First-principles data

Compound; Symmetry; Functional; Result
W2GeSi3; Amm2; MS-PBEl; V/N 14 Å³/atom
ZrPd5Ga; P4/mmm; DFT-PBEsol; computed band-gap energy 0.0 eV